Compound; Case; Theory; Remark; Result
surface reaction CH2CHCHCH2* + O* ⟶ CH2CHCHCH* + OH* on the Ru(10-15) slab; -; harmonic transition-state theory on r2SCAN+rVV10//rev-vdW-DF2; the same calculation in rev-vdW-DF2 missed its lab check on barriers; "log10 of the forward reaction rate per site in s⁻¹ at unit coverages and 200 °C -6.4; log10 of the forward reaction rate per site in s⁻¹ at unit coverages and 300 °C -3.0; log10 of the forward reaction rate per site in s⁻¹ at unit coverages and 400 °C -0.7; log10(k_rev/s⁻¹) at 300 °C, per site at unit coverages 1.5"
conversion of adsorbed Ir(acac)3 and adsorbed atomic oxygen into adsorbed Ir(CH3C(O)CC(CH3)O)(acac)2 and adsorbed OH on Ir(211); acac: acetylacetonate; harmonic transition-state theory on r2SCAN+rVV10//rev-vdW-DF2; the same calculation in rev-vdW-DF2 missed its lab check on barriers; "log10 of the forward reaction rate per site in s⁻¹ at unit coverages and 200 °C 0.3; log10 of the forward reaction rate per site in s⁻¹ at unit coverages and 300 °C 2.5; log10 of the forward reaction rate per site in s⁻¹ at unit coverages and 400 °C 4.1; log10(k_rev/s⁻¹) at 300 °C, per site at unit coverages -11.5"
reaction Rh(MeCp)(chd)* → Rh(chd)* + (MeCp)* on Rh(211); chd: 1,3-cyclohexadiene; harmonic transition-state theory on RPBE//rev-vdW-DF2; no saddle, as the path falls straight to the products; "log10(k_f/s⁻¹) at 200 °C 13.0; log10(k_f/s⁻¹) at 300 °C 13.1; log10(k_f/s⁻¹) at 400 °C 13.1; log10(k_rev/s⁻¹) at 300 °C, per site at unit coverages -7.6; base-10 logarithm of the reactive sticking coefficient at 300 °C -4.9"
bond scission of adsorbed CH2C(O)CHCHCH that gives CH2C(O)CHCCH* and H* on molybdenum (110); -; harmonic transition-state theory on optB88-vdW//rev-vdW-DF2; the same calculation in rev-vdW-DF2 missed its lab check on barriers; "log10(k_f/s⁻¹) at 200 °C 7.6; log10(k_f/s⁻¹) at 300 °C 8.6; log10(k_f/s⁻¹) at 400 °C 9.3; log10(k_rev/s⁻¹) at 300 °C, per site at unit coverages 3.9"
reaction Mo((CH3)3CNH)((CH3)3CN)(NH3)* → Mo((CH3)3CNH2)((CH3)3CN)(NH2)* on Mo/N-terminated β-Mo2N(001); -; harmonic transition-state theory on RPBE//rev-vdW-DF2; "the program warned about an electronic state; further bonds break past the saddle"; "log10(k_f/s⁻¹) at 200 °C 1.4; log10(k_f/s⁻¹) at 300 °C 3.3; log10(k_f/s⁻¹) at 400 °C 4.7; log10 k_b(300 °C) in s⁻¹, backward reaction 2.9"
splitting of SiF3CH3* into CH3* and SiF3* on the C54-TiSi2(111) surface with silicon as the outermost layer; -; harmonic transition-state theory on optB88-vdW//rev-vdW-DF2; the same calculation in rev-vdW-DF2 missed its lab check on barriers; "log10(k_f/s⁻¹) at 200 °C -5.6; log10(k_f/s⁻¹) at 300 °C -2.6; log10(k_f/s⁻¹) at 400 °C -0.5; log10(k_rev/s⁻¹) at 300 °C, per site at unit coverages -0.8; base-10 logarithm of the reactive sticking coefficient at 300 °C -15.3"
cyclo[CH2CH2CH2CHCHCH]* → chd* + H* on Cu(111); chd: 1,3-cyclohexadiene; harmonic transition-state theory on rev-vdW-DF2; this method missed its lab check on barriers; "log10(k_f/s⁻¹) at 200 °C 5.7; log10(k_f/s⁻¹) at 300 °C 7.1; log10(k_f/s⁻¹) at 400 °C 8.0; log10(k_rev/s⁻¹) at 300 °C, per site at unit coverages 7.8"
CH3N_ads → CH3_ads + N_ads step on the Ru/Si-terminated surface of CsCl-type RuSi(110); -; harmonic transition-state theory on r2SCAN+rVV10//rev-vdW-DF2; the same calculation in rev-vdW-DF2 missed its lab check on barriers; "log10(k_f/s⁻¹) at 200 °C -6.9; log10(k_f/s⁻¹) at 300 °C -3.4; log10(k_f/s⁻¹) at 400 °C -0.9; log10(k_rev/s⁻¹) at 300 °C, per site at unit coverages 2.0"
loss of one H atom from adsorbed C2H5 to the surface, forming C2H4* and H*, on Si-terminated CoSi2(111); -; harmonic transition-state theory on RPBE//rev-vdW-DF2; the barrier may be too low, as DFT didn't follow the whole path; "log10(k_f/s⁻¹) at 200 °C -2.0; log10(k_f/s⁻¹) at 300 °C 0.5; log10(k_f/s⁻¹) at 400 °C 2.2; log10(k_rev/s⁻¹) at 300 °C, per site at unit coverages 6.3"
the reaction Ti(NH2)I* → Ti(NH)I* + H* on N/Ti-terminated TiN(100); -; harmonic transition-state theory on optB88-vdW//rev-vdW-DF2; "the same calculation in rev-vdW-DF2 missed its lab check on barriers; the barrier may be too low, as DFT didn't follow the whole path"; "log10(k_f/s⁻¹) at 200 °C 5.5; log10(k_f/s⁻¹) at 300 °C 6.8; log10(k_f/s⁻¹) at 400 °C 7.7; log10(k_rev/s⁻¹) at 300 °C, per site at unit coverages 10.1"
the reaction Ta(NH3)Br5* → Ta(NH2)Br5* + H* on N-terminated ε-TaN(10-11); -; harmonic transition-state theory on r2SCAN+rVV10//rev-vdW-DF2; the same calculation in rev-vdW-DF2 missed its lab check on barriers; "log10(k_f/s⁻¹) at 200 °C 11.0; log10(k_f/s⁻¹) at 300 °C 11.2; log10(k_f/s⁻¹) at 400 °C 11.5; log10(k_rev/s⁻¹) at 300 °C, per site at unit coverages -3.8"
SiH3N(CH3)2(ads) → SiH2N(CH3)2(ads) + H(ads) on NiSi(111) with mixed Ni/Si termination; -; harmonic transition-state theory on rev-vdW-DF2; "this method missed its lab check on barriers; the saddle has no imaginary mode on a rigid slab; it probably has a faster way to split; the saddle is mainly another motion than the bond's breaking"; "log10(k_f/s⁻¹) at 200 °C 11.5; log10(k_f/s⁻¹) at 300 °C 11.6; log10(k_f/s⁻¹) at 400 °C 11.7; log10(k_rev/s⁻¹) at 300 °C, per site at unit coverages 1.8; base-10 logarithm of the reactive sticking coefficient at 300 °C 0.0"